Calculated properties

crystal & case & functional & Si–Ga distance to the 4 nearest Ga neighbors [angstrom] & Si–Ga bond-stretching stiffness for each of the 4 Ga atoms closest to Si [eV/Å²] \\
\hline
zinc-blende GaP & Si$_\text{P}$ defect, charge -1 & GGA-PBEsol & 2.35 & 8.4 \\